DFT results

With DFT (PBE), we obtain for ordered AlP0.75Sb0.25 (R3m) (remark: doubtful: it includes the strain energy of another functional's geometry) a ΔHf of -0.45 eV atom⁻¹. Experiment gives O3SnSr (Pnma) a band gap of 3.93 eV. With HSE06@PBE, we obtain for cubic perovskite O3SnSr a calculated electronic band gap of 2.69 eV. Experiment gives unstrained EuS (NaCl type, Fm-3m) a saturation moment per atom of 3.5 μB (low temperature). With DFT (PBEsol), we obtain for rock-salt EuS (Fm-3m) (-1.6% uniaxial strain along [111]) a net magnetization of 3.47 μB per atom. Calculations on MgIn (P4/mmm) with revTPSS yield a density of electronic states g(E) within roughly 0.2 eV on either side of the Fermi level of 0.389 states/eV per atom and a mean Fermi speed of 13.03 10⁵ m/s.